DFT results

crystal; symmetry; case; theory; lithium vacancy migration energy E_m (machine-learning interatomic potential) [eV]; activation energy for lithium migration in all three dimensions by the vacancy mechanism, from a machine-learned interatomic potential [eV]
zabuyelite (dilithium carbonate); C2/c, monoclinic; ion: Li, by: vacancy; the learned potential PET-MAD (on structures that it relaxed and DFT didn't); 0.23; 0.33